First-principles data

When delafossite silver aluminum oxide (R-3m) is calculated with HSE06, the theoretical smallest direct band-gap energy Eg,dir is 4.14 eV.
We ran r²SCANh on Cu3Ag5S4 (P2/m) and found that its theoretical energy gap is 1.81 eV.
We ran r2SCAN on Dy4Se7 (P-4m2) (remark: 4f moments left out) and found that its net magnetic moment μ is 0.00 μB per atom.
When SrLiP (Pnma) is calculated with PBE, the net magnetic moment μ is 0.00 μB per atom.
We ran r2SCAN on Ga8Rh3U3 (Imm2) and found that its crystallographic density Dx is 10.44 g/cm³, its energy above the convex hull of competing phases is 48 meV/atom, its E_coh per atom is 4.51 eV atom⁻¹ and its electronic density of states at the Fermi level N(EF) is 0.64 per eV per atom.
When Al2O3 (Fdd2) is calculated with r²SCAN+D4, the theoretical energy gap is 4.15 eV. In experiments on Al2O3 (phase not stated), the band gap is 8.8 eV (approximate).
We ran r2SCAN on InCsCl3 (Fm-3m) and found that its optical dielectric constant calculated with r2SCAN is 3.88.
We ran r2SCAN on Ag2CsF6 (Aea2) and found that its net magnetic moment μ is 0.00 μB per atom.
When AcKTe2 (P63/mmc) is calculated with PBEsol, the crystallographic density Dx is 5.29 g/cm³.
When sodium lutetium fluoride (P3) is calculated with r²SCAN0, the theoretical energy gap is 11.11 eV.
We ran r²SCAN+U on Tl3NiCl5 (Cmcm) and found that its crystallographic density Dx is 5.86 g/cm³ and its energy above the convex hull of competing phases is 46 meV/atom.
When MnK2CsH6 (I4/mmm) is calculated with r2SCAN, the volume per atom is 15.9 Å3/atom.
We ran HSE06 on Li2SiH6 (P-31m) and found that its ΔHf is -0.11 eV atom⁻¹.
When CsSb2F7 (Fmm2) is calculated with r2SCAN, the ΔHf is -2.61 eV atom⁻¹.
We ran r2SCAN on MoOsIr (P21/m) and found that its energy released upon reaction with solid Fe is 0.02 eV atom⁻¹ and its weight gain in the first step of iron uptake is 16.9 %.
When Al3CuPt (P3m1) is calculated with PBE, the net magnetic moment μ is 0.00 μB per atom.